First-principles data

P-for-N substitution at the Pt/GaN interface, Pt(001) on GaN(0001), areal density 1.42 × 10¹⁴ cm⁻² / hybrid DFT (HSE06) (remark: the cell has a built-in field; a lone dopant may differ; an idealized interface; the same calculation in r2SCAN failed its lab check on Si and Ge) / n-type SBH: 0.88 eV / p-type Schottky barrier height: 2.32 eV
WC(10-10) (P-6m2) on a SmSF(001) (P4/nmm) substrate / r2SCAN+rVV10 with HSE06 band edges (remark: this method failed a lab check: a barrier's change between two metals on one substrate; 4f levels left out) / n-type Schottky barrier height: -0.09 eV / p-type Schottky barrier height: 2.12 eV
PrHg(110) (Pm-3m) on a GeO$_2$(10-10) (P3$_1$21) substrate / r2SCAN+rVV10 with HSE06 band edges (remark: this method failed a lab check: a barrier's change between two metals on one substrate; 4f levels left out) / n-type Schottky barrier height: 0.83 eV / p-type Schottky barrier height: 4.61 eV
LuIr$_2$(100) (Fd-3m) on a K$_3$OI(100) (Pm-3m) substrate / r2SCAN+rVV10 with HSE06 band edges (remark: this method failed a lab check: a barrier's change between two metals on one substrate) / n-type Schottky barrier height: -0.02 eV / p-type Schottky barrier height: 2.37 eV
La4Rh3 on AlAs(001) / r2SCAN with HSE06 band edges (remark: this method failed its lab check) / n-type Schottky barrier height: 0.37 eV / p-type Schottky barrier height: 1.63 eV
La(0001) (P6$_3$/mmc) on a Mg$_2$PN$_3$(100) (Cmc2$_1$) substrate / r2SCAN+rVV10 with HSE06 band edges (remark: this method failed a lab check: a barrier's change between two metals on one substrate) / n-type Schottky barrier height: 2.68 eV / p-type Schottky barrier height: 2.47 eV
N substituting for Si at the NiSi$_2$(001)/Si(001) interface, areal density 1.69 × 10¹⁴ cm⁻² / hybrid DFT (HSE06) (remark: another sort of site lies lower; a nearly equal site gives another shift; this method puts another site lower; an idealized interface; the same calculation in r2SCAN failed its lab check) / n-type SBH: 0.38 eV / p-type Schottky barrier height: 0.77 eV
SiGe(110) with a ScNiGa$_2$ overlayer / r2SCAN with HSE06 band edges (remark: this method failed its lab check) / n-type Schottky barrier height: 0.33 eV / p-type Schottky barrier height: 0.70 eV
a-Zn$_{0.7}$Zr$_{0.3}$O$_{1.3}$/Si / r2SCAN with hybrid band edges (remark: a learned potential made the glass; this method failed its lab check) / conduction band offset (barrier for electrons): 0.128 eV / valence band offset (barrier for holes): 2.956 eV
P in place of Si at the interface of Er3Si5(11-21) on Si(001), 1.69×10¹⁴ per cm² / DFT (r2SCAN) (remark: a lone dopant may differ; an idealized interface; this method failed its lab check) / n-type SBH: 0.56 eV / p-type Schottky barrier height: 0.22 eV
PdCoO$_2$(01-12) (R-3m) on a Gd$_2$O$_3$(110) (Ia-3) substrate / r2SCAN+rVV10 with HSE06 band edges (remark: this method failed a lab check: a barrier's change between two metals on one substrate; 4f levels left out) / n-type Schottky barrier height: 2.94 eV / p-type Schottky barrier height: 2.45 eV
NiSi(001) on Si(001) / DFT (r2SCAN) (remark: an idealized interface; this method failed its lab check) / n-type SBH: 0.67 eV / p-type Schottky barrier height: 0.11 eV
a-La$_{0.6}$B$_{0.4}$O$_{1.5}$/monolayer WS$_2$ / r2SCAN with hybrid band edges (remark: a learned potential made the glass; this method failed its lab check) / conduction band offset (barrier for electrons): 3.421 eV / valence band offset (barrier for holes): 0.895 eV
GaN(0001) with a Ru$_2$Si overlayer / r2SCAN with HSE06 band edges (remark: this method failed its lab check) / n-type Schottky barrier height: 1.43 eV / p-type Schottky barrier height: 1.73 eV
c-BN(110) with a Mo overlayer / r2SCAN with HSE06 band edges (remark: this method failed its lab check) / n-type Schottky barrier height: 3.03 eV / p-type Schottky barrier height: 2.75 eV
TaNi$_3$(001) (Pmmn) on an Ag$_2$ZnSiS$_4$(010) (Pc) substrate / r2SCAN+rVV10 with HSE06 band edges (remark: this method failed a lab check: a barrier's change between two metals on one substrate) / n-type Schottky barrier height: 1.20 eV / p-type Schottky barrier height: 1.78 eV
GaAs(001) with an YAs overlayer / r2SCAN with HSE06 band edges (remark: this method failed a lab check: a barrier's change between two contacts on one III–V crystal; this method failed a lab check: a barrier's change between two nitrides or other such compounds on Si or Ge) / n-type Schottky barrier height: 1.10 eV / p-type Schottky barrier height: 0.12 eV
Pt(001) deposited on rock salt-structured CaO(001) / r2SCAN+rVV10 with HSE06 band edges / n-type Schottky barrier height: 3.33 eV
Si(110) with a V$_3$Si overlayer, with As segregated at the interface / r2SCAN with HSE06 band edges (remark: this method failed its lab check) / n-type Schottky barrier height: 0.32 eV / p-type Schottky barrier height: 0.80 eV
β-Ga$_2$O$_3$(001) with a ZrIr$_2$ overlayer / r2SCAN with HSE06 band edges (remark: this method failed its lab check) / n-type Schottky barrier height: 0.05 eV / p-type Schottky barrier height: 4.13 eV
Ac(100) (Fm-3m) on a BeO(10-10) (P6$_3$mc) substrate / r2SCAN+rVV10 with HSE06 band edges (remark: this method failed a lab check: a barrier's change between two metals on one substrate) / n-type Schottky barrier height: 3.86 eV / p-type Schottky barrier height: 5.74 eV
TaTe$_4$(100) (P4/mcc) on a BaZrO$_3$(100) (Pm-3m) substrate / r2SCAN+rVV10 with HSE06 band edges (remark: this method failed a lab check: a barrier's change between two metals on one substrate) / n-type Schottky barrier height: 3.02 eV / p-type Schottky barrier height: 1.66 eV
AlGaN$_2$(10-10) with an AuIn$_2$ overlayer / r2SCAN with HSE06 band edges (remark: this method failed its lab check) / n-type Schottky barrier height: 2.19 eV / p-type Schottky barrier height: 2.00 eV
Pm-3m LaPb3(110) on Fddd Sc2Se3(001) / r2SCAN+rVV10 with HSE06 band edges (remark: this method failed a lab check: a barrier's change between two metals on one substrate) / n-type Schottky barrier height: 0.17 eV / p-type Schottky barrier height: 1.08 eV